Calculated properties

When Bi2In2GaSbSe9 (Cm) is calculated with PBEsol+D3(BJ) (remark: doubtful: it includes the strain energy of another functional's geometry), the E_mix (ref. Bi2In2Sb2Se9 and Bi2In2Ga2Se9, both C2/m) is 5.963 meV/atom.